DFT results

Formula & Case & Method & Remark & Result \\
\hline
interface between fcc Cu(111) and CsCl-type NiAl(110) & bottom layer named first, 20:9 surface-cell coincidence, residual strain ≤ 2%, close-packed rows at 14° to those of the preceding crystal & PBEsol + Landauer transport & the same calculation in r2SCAN missed its lab check on sharp joins of pure metals; an idealized interface & specific resistance 0.358 fΩ m²; electron reflection coefficient R (mean), bottom Cu side incidence 30.9 %; mean reflection probability, electrons incident from upper NiAl 24.3 %; Landauer conductance per unit cross-sectional area 0.7720 ×10¹⁵ S/m² \\
hcp Ru(0001) / P63/mmc Al3Ir(11-20) junction & bottom layer named first, 17:2 surface-cell coincidence, residual strain ≤ 2.5%, close-packed rows at 9° to those of the preceding crystal & PBEsol with spin–orbit coupling + Landauer transport & the same calculation in r2SCAN missed its lab check on sharp joins of pure metals; an idealized interface & specific resistance 5.02 fΩ m²; electron reflection coefficient R (mean), bottom Ru side incidence 91.9 %; mean reflection probability, electrons incident from upper Al3Ir 41.2 %; Landauer conductance per unit cross-sectional area 0.1326 ×10¹⁵ S/m² \\
the hcp Ru(0001) / fcc Al(111) junction & listed from the bottom up, strained by up to 2.2%, close-packed rows parallel & PBEsol + Landauer transport & the same calculation in r2SCAN missed its lab check; an idealized interface & specific resistance 1.12 fΩ m²; electron reflection coefficient R (mean), bottom Ru side incidence 65.4 %; mean reflection coefficient for electrons arriving from the top Al layer 62.4 %; Landauer conductance per unit cross-sectional area 0.5721 ×10¹⁵ S/m² \\
Σ83 (119)[1-10] symmetric tilt grain boundary in fcc Ag & - & r2SCAN + Landauer transport & this method missed its lab check; may include another fault beside the boundary; a lower structure may exist & specific resistance 0.0964 fΩ m²; average electron reflection coefficient 7.69 %; Landauer conductance per unit cross-sectional area 0.7970 ×10¹⁵ S/m² \\
Σ5 (210)[001] symmetric tilt grain boundary in C11b WSi2 & - & LAK + Landauer transport & the same calculation in r2SCAN missed its lab check on pure metals' clean boundaries; sensitive to the cell, as the crystal has few channels & specific resistance 8.34 fΩ m²; average electron reflection coefficient 51.8 %; Landauer conductance per unit cross-sectional area 0.06211 ×10¹⁵ S/m² \\
the fcc Cu(111) / about 10 Å of melt-quenched Ti3SiN4 / fcc Cu(111) junction & the lowest in energy of 3 small samples, listed from the bottom up, close-packed rows parallel, the two leads aligned & r2SCAN + Landauer transport & this method missed its lab check on sharp joins of pure metals; a learned potential made the glass & specific resistance 5.24 fΩ m²; average electron reflection coefficient 85.4 %; Landauer conductance per unit cross-sectional area 0.1629 ×10¹⁵ S/m² \\
hcp Ru(0001) / R-3m CaSi2(11-20) junction & bottom layer named first, 32:3 surface-cell coincidence, residual strain ≤ 1.1%, close-packed rows at 16° to those of the preceding crystal & r2SCAN + Landauer transport & this method missed its lab check on sharp joins of pure metals; an idealized interface; sensitive to the cell, as the crystal has few channels; a lower structure may exist & specific resistance 4.66 fΩ m²; electron reflection coefficient R (mean), bottom Ru side incidence 92.1 %; mean reflection probability, electrons incident from upper CaSi2 30.4 %; Landauer conductance per unit cross-sectional area 0.1316 ×10¹⁵ S/m² \\
Σ61 (954)[-111] symmetric tilt grain boundary in bcc Mo & - & LAK + Landauer transport & the same calculation in r2SCAN missed its lab check & specific resistance 0.750 fΩ m²; average electron reflection coefficient 46.3 %; Landauer conductance per unit cross-sectional area 0.6176 ×10¹⁵ S/m² \\